Computed values

* Al$_2$CTe [I$\bar{4}$2d]: GGA-PBEsol hole effective mass m$_h$* harmonically averaged over directions 0.407 m0, isotropic shear modulus μ (Hill approximation) 52.94 GPa, polycrystalline Young's modulus (Hill) 133.8 GPa, elastic stiffness c11 152.1 GPa, elastic stiffness c12 55.72 GPa
* Rb$_2$Li$_2$SnO$_4$ [C2/m]: LDA hole effective mass m$_h$* harmonically averaged over directions 1.947 m0
* Mg2Cd3ZnTe6 [P-4m2]: optB88-vdW hole effective mass m$_h$* harmonically averaged over directions 0.245 m0
* ordered Zn$_{1.5}$Cd$_{0.5}$GaPN$_4$ [P1]: vdW-DF-cx hole effective mass m$_h$* harmonically averaged over directions 1.047 m0
* KSbSe2 [R-3m]: MS0 (remark: doubtful) hole effective mass m$_h$* harmonically averaged over directions 1.192 m0
* ordered Sc$_{0.5}$In$_{0.5}$YN$_2$ [Cm]: GGA-PBEsol hole effective mass m$_h$* harmonically averaged over directions 0.598 m0, isotropic shear modulus μ (Hill approximation) 103.3 GPa, polycrystalline Young's modulus (Hill) 259.0 GPa, ν$_{VRH}$ 0.253, longitudinal wave speed c$_L$ in a polycrystal 7.084 km/s
* ordered PtI$_{1.25}$Br$_{0.75}$ [P1]: GGA-PBEsol (remark: doubtful) hole effective mass m$_h$* harmonically averaged over directions 0.760 m0
* RbLi2ScAs2 (rubidium lithium scandium arsenide) [#164]: r²SCAN hole effective mass m$_h$* harmonically averaged over directions 0.517 m0